Computed values

When an O atom (bonded to 4 In and 1 Zn; to 4 In without the defect; 2.81 Å from the defect) at an O vacancy holding one H (charge -1; as H on metal; the missing O was bonded to 1 In and 2 Zn; nearest metals Zn at 1.9 Å, In at 2.4 Å, Zn at 2.8 Å, Ga at 3.2 Å and Ga at 3.4 Å) in a-InGaZnO4 at a low density of 5.24 g/cm³ is calculated with HSE06 on r2SCAN geometries (remark: such values missed their lab check; a learned potential made the glass; metals trap two of the electrons, and in HSE06 such forms are almost never as stable as charge +1), the ¹⁷O quadrupole coupling C_Q (eQV_zz/h) is 1.25 MHz.